Simulation summary

| crystal | symmetry | theory | remark | ω_max(Γ) [cm-1] |
|---|---|---|---|---|
| CsAu2P | Cmcm | MACE-MPA-0 (machine-learned potential) | without LO-TO splitting | 358 |
| V₅MnRu₆ | #65 | PBEsol | not the ground state; without LO-TO splitting | 285 |
| FrAsSe3 | P21 | PET-MAD-S 1.6 (machine-learned potential) | without LO-TO splitting | 294 |
| Pt₂NiCu₉ | #164 | SevenNet-0 (machine-learned potential) | without LO-TO splitting | 230 |
| Ti₆CO₂ | #58 | MACE-MPA-0 (machine-learned potential) | without LO-TO splitting | 555 |
| BaCa₂Mg | #123 | PET-OMAD-S (machine-learned potential) | without LO-TO splitting | 180 |
| CrMo₃C₂N₂ | #156 | SevenNet-l3i5 (machine-learned potential) | without LO-TO splitting | 726 |
| Ca₃Ni₄In₄ | #217 | PBEsol | without LO-TO splitting | 300 |